Computed values

* Mg₃Cd₃S₂Se₄ [P3m1, no. 156], point defect Br_S (next to 4 Mg), 1 of 8 replaced: LAK (remark: doubtful: it includes the strain energy of another functional's geometry) ΔE_sub 1.8 eV
* ordered CoGa₀.₂₅Al₀.₇₅ [Pmmm, no. 47]: DFT (PBEsol) N(E) within ~0.4 eV of EF 0.531 states/eV per atom
* PtNi₄CuAl₆ [P4mm, no. 99], neutral point defect Pt_Al (next to 6 Al, 2 Cu and 6 Ni), 24-atom supercell: vdW-DF2 N(E) within ~0.4 eV of EF 0.399 states/eV per atom
* MgB (112̄0) [R3̄m, no. 166], 6.2 Å slab: HISS work function φ 4.1 eV
* Ba₅InAl₅ [P6̄m2, no. 187], point defect Sn_Al (4-fold site), 1 of 15 replaced: DFT (PBEsol) ΔE_sub -0.6 eV
* In₃Ga₂Al₂As₇ [P1, no. 1], neutral point defect As_Al (site 1 of 2), relative to the pure elements, supercell of 28 atoms: SevenNet-l3i5 (machine-learned potential) formation energy 1.5 eV
* Co3Pd3Ni [R3m]: PET-OMat-S (machine-learned potential) formation enthalpy 0.1 eV atom⁻¹
* In₃Te₂, (112̄0)-oriented film, ~9 Å thick: DFT (r2SCAN) N(E) within ~0.2 eV of EF 0.338 states/eV per atom
* MnCo₃Al₄ (110) [P4/mmm, no. 123], 6.0 Å slab: DFT (PBEsol) magnetic moment per atom 0.4 Bohr magnetons per atom
* MgMnVP₂O₈F₂ [P1̄, no. 2], neutral point defect Va_P, relative to the pure elements, supercell of 30 atoms: hybrid DFT (HSE06) (remark: doubtful: it includes the strain energy of another functional's geometry) formation energy 10.7 eV
* LuWO4Cl [P-1], neutral Lu vacancy, 42-atom cell, from the pure elements: hybrid DFT (HSE06) (remark: doubtful: it includes the strain energy of another functional's geometry) formation energy 13.6 eV
* Sc₃Cu₃SiGe₂ (101̄0) [P6̄2m, no. 189], 5.6 Å slab: DFT (PBEsol) N(E) within ~0.2 eV of EF 0.500 states/eV per atom